DFT results

Formula, Case, Theory, Remark, Result
F-43m InAs containing 5.6×10²⁰ cm⁻³ of Hg_In defects (3.12% of In sites), "periodic array of neutral dopants, at the undoped r2SCAN+rVV10 lattice, no spin-orbit coupling", r²SCAN, not checked against measurements, penetration of the Fermi level into the valence band of the impurity-free host with as many holes in a uniform negative background 0.181 eV
F-43m SiGe containing 7.3×10²⁰ cm⁻³ of Be_Ge defects (3.12% of Ge sites), "ordered alloy, periodic array of neutral dopants, at the undoped r2SCAN lattice, no spin-orbit coupling", TASK on r²SCAN geometries, not checked against measurements, VBM position above EF 0.474 eV; EC − EF 1.474 eV
F-43m GaSb containing 5.5×10²⁰ cm⁻³ of Be_Ga defects (3.12% of Ga sites), "periodic array of neutral dopants, at the undoped r2SCAN+rVV10 lattice, no spin-orbit coupling", r²SCAN, not checked against measurements, penetration of the Fermi level into the valence band of the impurity-free host with as many holes in a uniform negative background 0.253 eV
AlAs (F-43m) with Mg on 6.25% of the Al sites (1.4×10²¹ cm⁻³), "periodic array of neutral dopants, at the undoped r2SCAN lattice, no spin-orbit coupling", HSE06 on r²SCAN geometries, not checked against measurements, penetration of the Fermi level into the valence band of the impurity-free host with as many holes in a uniform negative background 0.241 eV
crystalline BAs (F-43m) containing 3.12 Si_As impurities per hundred As sites (1.1×10²¹ cm⁻³), "periodic array of neutral dopants, at the undoped r2SCAN lattice, no spin-orbit coupling", TASK on r²SCAN geometries, not checked against measurements, "Fermi level depth below the valence band maximum (undoped host, rigid-band approximation, same hole concentration) 0.440 eV; electronic density of states at EF from the undoped band structure, held rigid with the same number of valence band holes 4.2e+21 per eV per cm³"
F-43m InP containing 6.1×10²⁰ cm⁻³ of Mn_In defects (3.12% of In sites), "periodic array of neutral dopants, at the undoped r2SCAN+rVV10 lattice, site symmetry -43m, no spin-orbit coupling", r²SCAN, not checked against measurements, "Fermi level depth below the valence band maximum (undoped host, rigid-band approximation, same hole concentration) 0.175 eV; electronic density of states at EF from the undoped band structure, held rigid with the same number of valence band holes 5.3e+21 per eV per cm³"
c-Ge (Fd-3m) at a substitutional V doping level of 3.4×10²⁰ cm⁻³ (atomic fraction 0.781%), "periodic array of neutral dopants, at the undoped r2SCAN lattice, no spin-orbit coupling, conduction band edge taken at L", LAK on r²SCAN geometries, not checked against measurements, penetration of the Fermi level into the valence band of the impurity-free host with as many holes in a uniform negative background 0.208 eV
"GaAlAs2:Mg (P-4m2, [Mg] = 6.8×10²⁰ cm⁻³, 6.25% of Al sites)", "ordered alloy, periodic array of neutral dopants, at the undoped r2SCAN lattice, no spin-orbit coupling", TASK on r²SCAN geometries, not checked against measurements, "Fermi level depth below the valence band maximum (undoped host, rigid-band approximation, same hole concentration) 0.192 eV; electronic density of states at EF from the undoped band structure, held rigid with the same number of valence band holes 5.7e+21 per eV per cm³"
AlP (F-43m) with Mg on 6.25% of the Al sites (1.5×10²¹ cm⁻³), "periodic array of neutral dopants, at the undoped r2SCAN lattice, no spin-orbit coupling", TASK on r²SCAN geometries, not checked against measurements, "Fermi level depth below the valence band maximum (undoped host, rigid-band approximation, same hole concentration) 0.213 eV; electronic density of states at EF from the undoped band structure, held rigid with the same number of valence band holes 1.1e+22 per eV per cm³"
crystalline GaAs (F-43m) containing 6.25 Sn_As impurities per hundred As sites (1.4×10²¹ cm⁻³), "periodic array of neutral dopants, at the undoped r2SCAN lattice, no spin-orbit coupling", TASK on r²SCAN geometries, not checked against measurements, penetration of the Fermi level into the valence band of the impurity-free host with as many holes in a uniform negative background 0.362 eV
"Si3Ge:Be (P-4m2, [Be] = 7.5×10²⁰ cm⁻³, 6.25% of Ge sites)", "ordered alloy, periodic array of neutral dopants, at the undoped r2SCAN lattice, no spin-orbit coupling", TASK on r²SCAN geometries, not checked against measurements, VBM position above EF 0.455 eV; EC − EF 1.132 eV